- Ag2ScMg (No. 123): PBE energy relative to the composition-weighted average of ScAg and MgAg in their Pm-3m forms 46.19 meV/atom